Calculated properties

HISS gives a (110)-oriented surface of Ra2LuMoO6 (Fm-3m) (8.9 Å slab) an electronic DOS in a window of about ±0.2 eV centered on the Fermi energy of 0.364 states/eV per atom. MS-B86bl predicts that a (110)-oriented surface of CaLa (P4/nmm) (7.9 Å slab) has a work function φ of 2.69 eV. HSE06 predicts that Si at the Ge position (SiGe) in CoNi5Ge2 (Pbam) (on 1 of 8 sublattice sites) has an electronic DOS in a window of about ±0.4 eV centered on the Fermi energy of 0.253 states/eV per atom, a spin polarization near the Fermi level of 33.52 %, a net magnetic moment of the simulation cell (spin only) of 11.91 μB and a maximum site-projected spin moment of 1.568 μB. r2SCAN gives MgGa3 (I4/mmm) an electronic DOS in a window of about ±0.4 eV centered on the Fermi energy of 0.325 states/eV per atom. r2SCAN gives a neutral Ru-site vacancy (VRu) (6-fold site) in La8Ru3Pt2 (P-1) (vs. pure elements, 26 atoms/cell) a defect formation energy of 0.58 eV. HSE06 gives a neutral Zn-site vacancy (VZn) (12-fold site) in CaZn2 (P6_3/mmc) (36-atom host supercell) an electronic DOS in a window of about ±0.4 eV centered on the Fermi energy of 0.375 states/eV per atom. EAM (force field) predicts that a (11-20)-oriented surface of Co6PdNi (P3m1) (6.3 Å slab) has a surface energy of 2.07 J m⁻². optB88-vdW predicts that a neutral B interstitial in Ba2Pd3AgSb4 (P-4m2) (30-atom cell, from the pure elements) (remark: doubtful: it includes the strain energy of another functional's geometry) has a defect formation energy of 2.10 eV.